Computed values

silicon (100) surface in the 2×1 reconstruction with one chlorine atom bonded to each dimer atom, surface Si atom (bonded to 2 Si, and to N of the adsorbate; 3.4 Å below the adsorbate-free surface's top heavy atom) beside reacted NF3 (split into N (on Si) and 3 × F (on Si)), coverage 0.85 per nm²
functional: r2SCAN+rVV10
remark: other products may be lower
shortest bond length Si-Si: 2.30 Å
longest bond length Si-Si: 2.34 Å
bond length Si-N (to the adsorbate): 1.61 Å

CuAu-I Ga₀.₅Al₀.₅As, Hf on the Ga site (HfGa), an ordered alloy
functional: r2SCAN with HSE06 band edges
remark: this method missed its lab check on levels
zero phonon line (hole capture at charge 0): 1.45 eV
relaxation energy (hole capture at charge 0): 0.10 eV
emission width at 300 K (hole capture at charge 0): 0.17 eV

reaction Ru(EtCp)(dmpd)* → Ru(dmpd)* + (EtCp)* on Ru(0001) precovered with 10.1 H per nm², 1.59 nm² cell, dmpd: 2,4-dimethylpentadienyl
functional: rev-vdW-DF2
remark: this method missed its lab check on clean surfaces' barriers; the layer rearranges into a higher form than its reference, and a lower one may exist; the search may have missed a lower arrangement of the layer; DFT didn't follow the whole path; the saddle is mainly another motion than the bond's breaking; the clean surface's value is doubtful
energy of the transition state less that on the clean surface, both relative to the gas: 0.81 eV

alpha-Al2O3 (R-3c), As on Al's site, charge -1, spin 1/2, about C3 symmetry, nucleus: O with 3 Al at 1.82 to 1.92 Å and 1 As at 1.98 Å, 1.98 Å from the atom with the most spin, mean of 3 alike
functional: HSE
principal ¹⁷O hyperfine value (smallest in size): -6.45 MHz
principal ¹⁷O hyperfine value (middle in size): 7.33 MHz
principal ¹⁷O hyperfine value (largest in size): 9.36 MHz
core-polarization part of the isotropic ¹⁷O hyperfine coupling: 2.46 MHz

amorphous indium gallium zinc oxide with an atomic ratio of In:Ga:Zn = 1:1:2, O atom (of a hydroxyl; neighbours Ga at 1.85 Å (which has 4 O), In at 2.36 Å (4 O), In at 2.44 Å (5 O); H at 0.984 Å; 0.98 Å from the defect) at interstitial H (charge -1; as a hydroxyl; nearest metals Ga at 2.4 Å, In at 2.7 Å, In at 2.8 Å, Zn at 3.0 Å and In at 3.0 Å)
functional: r²SCAN
remark: such values missed their lab check; a learned potential made the glass; it may ionize in a larger cell; metals trap two of the electrons, and in HSE06 such forms are almost never as stable as charge +1; includes a lasting rearrangement of the glass
quadrupole coupling C_Q of ¹⁷O: -5.53 MHz
field-gradient asymmetry η: 0.55

w-Al₀.₈₃₃B₀.₁₆₇N with a 180° domain wall on (213̄0), an IDB* with a kink every 2½ cells, whose step moves those kinks, one random arrangement of 216 sites
functional: PBEsol on r2SCAN+rVV10 geometries
remark: not checked against measurements; a lower form on the path isn't counted
wall energy: 311 mJ/m²

OH-terminated amorphous SiO₂ (4.1 OH nm⁻²), reaction [CH3O3S]* + MoCl5 → Cl* + [CH3O3S]MoCl4 at a full inhibitor layer of methanesulfonic acid (bound by MeSO3H + OH* → CH3SO3* + H2O; 3.4 per nm²), 1.45 nm² cell
functional: r2SCAN+rVV10
remark: not checked against measurements; one patch of a glass that a learned potential made; the slab has a lower form
reaction energy (from the separated reactants to the adsorbed products): -0.49 eV
reaction energy (from the separated reactants to the separated products): 0.29 eV

free pair of neutral neon and gallium atoms, lowest electronic state found, relative to the separate atoms
functional: scalar-relativistic CCSD(T)
remark: not checked against measurements
interaction energy (1.8 Å apart): 1.778 eV
interaction energy (2 Å apart): 0.928 eV
interaction energy (2.2 Å apart): 0.485 eV
interaction energy (2.4 Å apart): 0.248 eV
interaction energy (2.6 Å apart): 0.121 eV
interaction energy (2.8 Å apart): 0.054 eV

amorphous In-Ga-Zn oxide (In:Ga:Zn = 1:4:1), Ga atom (bonded to 5 O; 3.92 Å from the defect) at an O vacancy holding two H (charge +2; as one H on metal and a hydroxyl; the missing O was bonded to 1 In and 2 Ga; nearest metals Ga at 1.6 Å, Ga at 2.0 Å, In at 2.6 Å, Ga at 3.2 Å and Ga at 3.3 Å)
functional: LAK on r2SCAN geometries
remark: such values missed their lab check; a learned potential made the glass
quadrupole coupling C_Q of ⁷¹Ga: -9.9 MHz

5-layer stack of BN in Ab Ca Ac Ca Ab stacking, sites lettered from the bottom, anions in capitals
functional: HSE06 on r2SCAN+rVV10 geometries
remark: not checked against measurements
valence band maximum relative to the vacuum above (at 0.93 of the way from Γ to K): -6.515 eV
share of the valence band maximum on layer 1 from the bottom: 3 %
share of the valence band maximum on layer 2 from the bottom: 26 %
share of the valence band maximum on layer 3 from the bottom: 42 %
share of the valence band maximum on layer 4 from the bottom: 26 %
share of the valence band maximum on layer 5 from the bottom: 3 %

the gas-phase dissociation Si(NMe2)3(OiPr)⁺ → Si(NMe2)3⁺ + OiPr
functional: ωB97M-V//ωB97X-D3(BJ)
remark: not checked against measurements
dissociation energy at 0 K: 2.90 eV

TaSi₂ (P6₂22)
functional: r²SCAN
mean Bader charge of Ta: 0.94 e
mean Bader charge of Si: -0.47 e